DFT results

## Bi on Mo's site in free-standing monolayer 2H-MoSe2
HSE06 results
remark: r2SCAN+rVV10 and HSE06 give different structures; such sites, shapes and spins missed their lab check
distance from Bi to the nearest Se atom, charge state q = -2: 2.76 angstrom
net Bader charge of Bi in the -2 charge state: 1.14 e

## MgZn3Se4 [P-43m], bismuth-on-magnesium substitution, chemically ordered alloy
r2SCAN results
shortest Bi–Se separation, defect charge 0: 2.78 angstrom
Bi displacement from the ideal lattice site, charge state 0: 0.66 angstrom